First-principles data

Al6N5As in R3 ((0001) biaxial strain, ε∥ = +1%, ε⊥ = 0) was studied in DD-RSH-CAM, where its computed energy band gap equals 3.34 eV.
Within DFT-PBEsol, intermetallic ZrCd2 in I41/amd ((001) biaxial strain, ε∥ = -2.25%, ε⊥ = 0) is found to have a computed energy band gap of 0.00 eV.
B2SbAs in P-4m2 was studied in DFT-HSE06, where its computed minimum direct energy gap equals 1.168 eV, its shear modulus (VRH average) equals 111.6 GPa, its E_Hill equals 258.4 GPa, its stiffness matrix element C11 equals 286.0 GPa, its stiffness matrix element C12 equals 23.11 GPa and its stiffness matrix element C13 equals 66.64 GPa.
Within r2SCAN+rVV10, C12H14MnN4O14 in P-1 (P = 1.5 GPa) (remark: without LO-TO splitting) is found to have a highest optical phonon frequency at Γ of 3676 cm⁻¹.
Within DFT-r2SCAN, intermetallic TbPdAl5 in P4/mmm is found to have a stiffness matrix element C13 of 49.41 GPa, a stiffness matrix element C33 of 208.6 GPa, a stiffness matrix element C44 of 64.77 GPa, a largest atomic spin magnetic moment of 6.054 μB, a polycrystalline Poisson's ratio ν (Hill average) of 0.208 and a polycrystalline P-wave velocity of 6.009 km s⁻¹.
intermetallic Mo4IrRhNi2 in P4/mmm was studied in HSEsol, where its computed energy band gap equals 0.00 eV.
Within DFT-r2SCAN, intermetallic MnFe5CoNi in Immm (ε_biax = +1.5% in the (001) plane) is found to have a computed energy band gap of 0.00 eV.
silver(I) tricyanomethanide in Ima2 (P = 6 GPa) was studied in HSE06+BSE, where its lowest direct exciton binding energy equals 1.053 eV, its lowest dipole-allowed exciton energy equals 3.641 eV and its index of refraction at 589 nm (excitons included) equals 2.228.
Ag2CdSiSTe3 in Cm (Cm-ordered, unlike-pair fraction 67%) was studied in PET-MAD-S 1.6 (machine-learned potential), where its atomic volume equals 29.0 Å3/atom.
silver bismuth ditelluride in I-42d was studied in DFT-HSE06, where its computed minimum direct energy gap equals 1.377 eV. Experiment gives AgBiTe2 (rocksalt (B1), Fm-3m) a band gap of 0.3 eV.
intermetallic Fe5Pt3 in I-4m2 (P = 1.5 GPa) was studied in DFT-PBEsol, where its (V − V0)/V0 equals -0.739 %.
Te in P3121 (+3.6% shear strain between [11-20] and [1-100]) was studied in DFT-r2SCAN, where its energy relative to the unstrained structure equals 1.121 meV atom⁻¹ and its tangential stress equals 0.271 GPa.
Within DFT-PBEsol, the magnesium lanthanum nitride MgLa2N in P63/mmc is found to have an atomic volume of 25.3 Å3/atom.
Ba2HfSe4 in I4/mmm was studied in DFT-PBEsol, where its atomic volume equals 30.1 Å3/atom.
the titanium niobium antimonide Ti2NbSb in Ama2 was studied in DFT-r2SCAN, where its lattice parameter a equals 5.237 Å, its lattice constant b equals 7.317 Å, its c-axis lattice parameter equals 7.469 Å, its mass density equals 7.204 g/cm3, its mean NN distance equals 2.682 Å and its shortest bond length from Ti to its first coordination sphere equals 2.606 Å.
Within SCAN, ordered GeSe0.5Te0.5 in Pmn21 (remark: doubtful: it includes the strain energy of another functional's geometry) is found to have a heat of formation of -0.08 eV/atom.
K2NaHfOF5 in I4mm was studied in SevenNet-l3i5 (machine-learned potential), where its atomic volume equals 16.6 Å3/atom.
dimanganese nitride in P42/mnm was studied in PBEsol+SOC, where its magnetization M equals 1.47 μB/atom.
Within DFT-PBEsol, Ba4BiI5 in Immm (+1.12% shear strain between [010] and [001]) is found to have a direction-averaged hole mass mh (harmonic mean) of 0.503 m_e, an energy relative to the unstrained structure of 0.073 meV atom⁻¹ and a tangential stress of 0.045 GPa.
Within r2SCANh, RbAgCdS2 in P2/c is found to have a computed minimum direct energy gap of 3.000 eV.
the yttrium manganese nickel arsenide Y2MnNi4As3 in P-4m2 was studied in mBEEF, where its magnetization M equals 0.42 μB/atom.
As2SSe2 in R-3m (-1.2% uniaxial strain parallel to [11-20]) was studied in LAK, where its direction-averaged hole mass mh (harmonic mean) equals 0.720 m_e.
Within HSE06+D3, fcc argon (P = 8 GPa) is found to have an electron band mass of 0.45 m_e. As measured, Ar (solid, Fm-3m) at ambient pressure has an electron mass of 0.45 m_e (from Wannier series of methyl iodide impurity, impurity absorption spectra).
Within DFT-r2SCAN, MnBO3 in R-3c is found to have an atomic volume of 9.0 Å3/atom.
RbScS2 in P63/mmc was studied in DFT-r2SCAN, where its heat of formation equals -2.01 eV/atom.
Within MACE-MPA-0 (machine-learned potential), silicon(IV) selenide in P-3m1 (remark: doubtful: it includes the strain energy of another functional's geometry) is found to have a relative total energy (C2221 phase taken as zero) of 4.39 meV atom⁻¹.
MgZnSn2As4 in Ama2 was studied in DFT-r2SCAN, where its atomic volume equals 26.5 Å3/atom.
the thallium lithium bismuth chloride TlLi2BiCl6 in R-3 (P = 1 GPa) was studied in SCAN0, where its computed minimum direct energy gap equals 5.010 eV.
intermetallic Co3GaAl2In in C2/m (ε_biax = -4.5% in the (001) plane) was studied in DFT-PBEsol, where its lattice parameter a equals 5.528 Å, its lattice constant b equals 7.882 Å, its c-axis lattice parameter equals 4.922 Å, its mass density equals 7.606 g/cm3, its mean NN distance equals 2.407 Å and its shortest bond length from Ga to its first coordination sphere equals 2.407 Å.
the cesium potassium zinc phosphide CsKZn2P2 in P-3m1 was studied in PBEsol+D3, where its heat of formation equals -0.44 eV/atom.
the bismuth scandium chloride BiScCl6 in R-3 was studied in DFT-HSE06, where its computed minimum direct energy gap equals 4.246 eV, its shear modulus (VRH average) equals 15.13 GPa, its E_Hill equals 35.91 GPa, its stiffness matrix element C11 equals 34.68 GPa, its stiffness matrix element C12 equals 2.56 GPa and its stiffness matrix element C13 equals 15.38 GPa.
Ni2Cu2Al3 in I4mm (+2.4% biaxial strain in the (001) plane, other dimensions held) was studied in DFT-HSE06, where its computed energy band gap equals 0.00 eV.